Simulation summary

Q: What does r²SCAN+rVV10 give for Bi4 Ca2 Mg1 Zn1 in I$\bar{4}$m2?
A: The n(Zn 3d) per atom summed over filled states is 10, the zinc 3d band centre (filled states only, Fermi level at zero) is -7.78 eV, the n(Bi 6s) per atom summed over filled states is 1.9, the bismuth 6s band centre (filled states only, Fermi level at zero) is -11.00 eV, the n(Bi 6p) per atom summed over filled states is 4.2 and the bismuth 6p band centre (filled states only, Fermi level at zero) is -2.53 eV.

Task: estimate the r2SCAN meta-GGA result for barium hexafluoroplumbate (BaPbF$_6$) in R$\bar{3}$m.
Answer: n(F 2p) per atom summed over filled states 5.6 and occupied F 2p band center relative to the valence band maximum -1.25 eV

Q: What does r²SCAN+U+rVV10 give for TlTi2Br6 in C2/m?
A: The n(Tl 6s) per atom summed over filled states is 2.0, the occupied Tl 6s band center relative to the valence band maximum is -4.89 eV, the n(Tl 6p) per atom summed over filled states is 0.8, the n(Ti 3d) per atom summed over filled states is 2.5, the occupied Ti 3d band center relative to the valence band maximum is -2.13 eV and the n(Br 4p) per atom summed over filled states is 5.4.

Task: estimate the r2SCAN meta-GGA result for ordered ZnGa$_{0.5}$Al$_{0.5}$ in P4/mmm.
Answer: n(Al 3p) per atom summed over filled states 2.6 and aluminum 3p band centre (filled states only, Fermi level at zero) -4.68 eV

Q: What does r2SCAN meta-GGA give for Mo6AlSi in Pm-3?
A: The n(Mo 4d) per atom summed over filled states is 5.3, the molybdenum 4d band centre (filled states only, Fermi level at zero) is -2.90 eV, the n(Al 3p) per atom summed over filled states is 2.2, the aluminum 3p band centre (filled states only, Fermi level at zero) is -3.37 eV, the n(Si 3p) per atom summed over filled states is 2.8 and the silicon 3p band centre (filled states only, Fermi level at zero) is -4.25 eV.

Q: What does r2SCAN meta-GGA give for CeCoSnH2 in P63/mmc?
A: The n(Ce 5d) per atom summed over filled states is 2.2, the cerium 5d band centre (filled states only, Fermi level at zero) is -3.15 eV, the n(Ce 4f) per atom summed over filled states is 1.2, the cerium 4f band centre (filled states only, Fermi level at zero) is -0.46 eV, the n(Co 3d) per atom summed over filled states is 8.0 and the cobalt 3d band centre (filled states only, Fermi level at zero) is -1.62 eV.

Q: What does r2SCAN meta-GGA give for Au2 La6 N1 Ni1 in P2$_1$/c?
A: The n(Au 5d) per atom summed over filled states is 9.5, the gold 5d band centre (filled states only, Fermi level at zero) is -4.98 eV, the n(N 2p) per atom summed over filled states is 3.9 and the nitrogen 2p band centre (filled states only, Fermi level at zero) is -3.13 eV.

Task: estimate the r²SCAN+rVV10 result for Cl5 In1 Tl2 in C2/c.
Answer: n(Cl 3p) per atom summed over filled states 5.4 and occupied Cl 3p band center relative to the valence band maximum -1.74 eV

Task: estimate the r2SCAN meta-GGA result for N3 Ta1 Y1 Zr1 in P2$_1$/m.
Answer: n(N 2p) per atom summed over filled states 4.1 and nitrogen 2p band centre (filled states only, Fermi level at zero) -4.52 eV

Task: estimate the r2SCAN meta-GGA result for Au1 Ca1 La1 Si3 in Fmmm.
Answer: n(La 5d) per atom summed over filled states 2.3, lanthanum 5d band centre (filled states only, Fermi level at zero) -2.61 eV, n(La 4f) per atom summed over filled states 0.2, lanthanum 4f band centre (filled states only, Fermi level at zero) -2.17 eV, n(Au 5d) per atom summed over filled states 9.6 and gold 5d band centre (filled states only, Fermi level at zero) -5.80 eV

Task: estimate the r²SCAN+rVV10 result for Ga2 Se4 Sn1 in Cccm.
Answer: n(Ga 4s) per atom summed over filled states 1.0, occupied Ga 4s band center relative to the valence band maximum -7.06 eV, n(Ga 4p) per atom summed over filled states 1.7, n(Sn 5s) per atom summed over filled states 1.9, occupied Sn 5s band center relative to the valence band maximum -5.52 eV and n(Sn 5p) per atom summed over filled states 1.5

Task: estimate the r2SCAN meta-GGA result for Ag2 Al1 Mg2 in C2/c.
Answer: n(Ag 4d) per atom summed over filled states 9.8, silver 4d band centre (filled states only, Fermi level at zero) -5.52 eV, n(Al 3p) per atom summed over filled states 3.3 and aluminum 3p band centre (filled states only, Fermi level at zero) -2.83 eV

Task: estimate the r2SCAN meta-GGA result for Au2 Y1 Zn4 in P4$_2$/mnm.
Answer: n(Y 4d) per atom summed over filled states 2.4, yttrium 4d band centre (filled states only, Fermi level at zero) -2.74 eV, n(Au 5d) per atom summed over filled states 9.7, gold 5d band centre (filled states only, Fermi level at zero) -5.42 eV, n(Zn 3d) per atom summed over filled states 10 and zinc 3d band centre (filled states only, Fermi level at zero) -7.75 eV

Q: What does r²SCAN+rVV10 give for C$_7$H$_7$NO$_2$S in P2$_1$/c?
A: The n(C 2p) per atom summed over filled states is 2.8, the occupied C 2p band center relative to the valence band maximum is -4.64 eV, the n(H 1s) per atom summed over filled states is 0.6, the occupied H 1s band center relative to the valence band maximum is -5.45 eV, the n(O 2p) per atom summed over filled states is 4.4 and the occupied O 2p band center relative to the valence band maximum is -3.43 eV.

Task: estimate the r2SCAN meta-GGA result for Fr1 K2 O2 Pt1 in Pnnm.
Answer: n(K 3p) per atom summed over filled states 5.9, occupied K 3p band center relative to the valence band maximum -14.50 eV, n(Pt 5d) per atom summed over filled states 8.6, occupied Pt 5d band center relative to the valence band maximum -2.67 eV, n(O 2p) per atom summed over filled states 5.1 and occupied O 2p band center relative to the valence band maximum -3.29 eV

Q: What does r2SCAN meta-GGA give for Ca4 Cu1 Mg3 in P4/mmm?
A: The n(Cu 3d) per atom summed over filled states is 9.9 and the copper 3d band centre (filled states only, Fermi level at zero) is -2.67 eV.

Q: What does r2SCAN meta-GGA give for Ca1 Hf7 O15 in P1?
A: The n(Hf 5d) per atom summed over filled states is 1.7, the occupied Hf 5d band center relative to the valence band maximum is -3.41 eV, the n(O 2p) per atom summed over filled states is 5.0 and the occupied O 2p band center relative to the valence band maximum is -2.35 eV.

Q: What does r2SCAN meta-GGA give for Ag6 Mg1 Zn8 in R$\bar{3}$?
A: The n(Ag 4d) per atom summed over filled states is 9.9, the silver 4d band centre (filled states only, Fermi level at zero) is -5.14 eV, the n(Zn 3d) per atom summed over filled states is 10 and the zinc 3d band centre (filled states only, Fermi level at zero) is -7.65 eV.

Task: estimate the r2SCAN meta-GGA result for Cs2 O12 Te1 W3 in P6$_3$.
Answer: n(Cs 5p) per atom summed over filled states 6.0, occupied Cs 5p band center relative to the valence band maximum -6.03 eV, n(W 5d) per atom summed over filled states 3.1, occupied W 5d band center relative to the valence band maximum -4.18 eV, n(Te 5s) per atom summed over filled states 1.3 and occupied Te 5s band center relative to the valence band maximum -7.37 eV

Task: estimate the r²SCAN+rVV10 result for C$_{11}$H$_{13}$BrN$_2$O$_2$ in P2$_1$.
Answer: n(N 2p) per atom summed over filled states 3.7, occupied N 2p band center relative to the valence band maximum -7.50 eV, n(Br 4p) per atom summed over filled states 5.7 and occupied Br 4p band center relative to the valence band maximum -1.27 eV

Q: What does r2SCAN meta-GGA give for In5 Ir1 Na1 in P4/mmm?
A: The n(Ir 5d) per atom summed over filled states is 8.2, the iridium 5d band centre (filled states only, Fermi level at zero) is -2.55 eV, the n(In 5s) per atom summed over filled states is 1.2, the indium 5s band centre (filled states only, Fermi level at zero) is -5.57 eV, the n(In 5p) per atom summed over filled states is 2.0 and the indium 5p band centre (filled states only, Fermi level at zero) is -3.33 eV.

Q: What does r2SCAN meta-GGA give for Ra2LuReO6 in Fm-3m?
A: The n(O 2p) per atom summed over filled states is 5.1 and the oxygen 2p band centre (filled states only, Fermi level at zero) is -4.21 eV.

Q: What does r2SCAN meta-GGA give for Al4 Au3 Sr1 in P4/mmm?
A: The n(Au 5d) per atom summed over filled states is 9.6, the gold 5d band centre (filled states only, Fermi level at zero) is -5.62 eV, the n(Al 3p) per atom summed over filled states is 2.3 and the aluminum 3p band centre (filled states only, Fermi level at zero) is -3.63 eV.

Task: estimate the r²SCAN+U result for F6 Nb1 V1 in Fm$\bar{3}$m.
Answer: n(Nb 4d) per atom summed over filled states 2.5, occupied Nb 4d band center relative to the valence band maximum -5.50 eV, n(V 3d) per atom summed over filled states 3.3, occupied V 3d band center relative to the valence band maximum -1.47 eV, n(F 2p) per atom summed over filled states 5.6 and occupied F 2p band center relative to the valence band maximum -7.04 eV

Q: What does r2SCAN meta-GGA give for Ba2 Ir1 Sn4 Zn3 in P$\bar{4}$m2?
A: The n(Sn 5s) per atom summed over filled states is 1.7, the tin 5s band centre (filled states only, Fermi level at zero) is -7.45 eV, the n(Sn 5p) per atom summed over filled states is 3.4 and the tin 5p band centre (filled states only, Fermi level at zero) is -2.76 eV.

Q: What does r2SCAN meta-GGA give for UAuSb2 in P4/nmm?
A: The n(Sb 5s) per atom summed over filled states is 1.6, the antimony 5s band centre (filled states only, Fermi level at zero) is -9.58 eV, the n(Sb 5p) per atom summed over filled states is 3.3 and the antimony 5p band centre (filled states only, Fermi level at zero) is -3.16 eV.

Task: estimate the r2SCAN meta-GGA result for SrRhPdGe2 in P4/nmm.
Answer: n(Ge 4p) per atom summed over filled states 2.9 and germanium 4p band centre (filled states only, Fermi level at zero) -3.23 eV

Q: What does r2SCAN meta-GGA give for Sr3Pt3Zn8 in Immm?
A: The n(Pt 5d) per atom summed over filled states is 9.5, the platinum 5d band centre (filled states only, Fermi level at zero) is -3.06 eV, the n(Zn 3d) per atom summed over filled states is 10 and the zinc 3d band centre (filled states only, Fermi level at zero) is -7.46 eV.

Q: What does r²SCAN+rVV10 give for Ba3GeSe4 in Pm?
A: The n(Ba 5p) per atom summed over filled states is 6.0, the occupied Ba 5p band center relative to the valence band maximum is -12.21 eV, the n(Ge 4s) per atom summed over filled states is 1.8, the occupied Ge 4s band center relative to the valence band maximum is -6.87 eV, the n(Ge 4p) per atom summed over filled states is 2.1 and the n(Se 4p) per atom summed over filled states is 5.2.

Task: estimate the r²SCAN+rVV10 result for Br5 K1 Rb2 Zn1 in I4/mcm.
Answer: n(Br 4p) per atom summed over filled states 5.7 and occupied Br 4p band center relative to the valence band maximum -1.33 eV

Task: estimate the r2SCAN meta-GGA result for O12 P4 Sn1 in C2/c.
Answer: n(Sn 5s) per atom summed over filled states 0.6, occupied Sn 5s band center relative to the valence band maximum -9.00 eV, n(Sn 5p) per atom summed over filled states 0.9, occupied Sn 5p band center relative to the valence band maximum -6.28 eV, n(P 3p) per atom summed over filled states 1.1 and occupied P 3p band center relative to the valence band maximum -6.09 eV

Task: estimate the r2SCAN meta-GGA result for Al1 Ni2 Tb2 in Immm.
Answer: n(Tb 5d) per atom summed over filled states 2.2, terbium 5d band centre (filled states only, Fermi level at zero) -2.24 eV, n(Ni 3d) per atom summed over filled states 8.9, nickel 3d band centre (filled states only, Fermi level at zero) -2.01 eV, n(Al 3p) per atom summed over filled states 2.4 and aluminum 3p band centre (filled states only, Fermi level at zero) -2.50 eV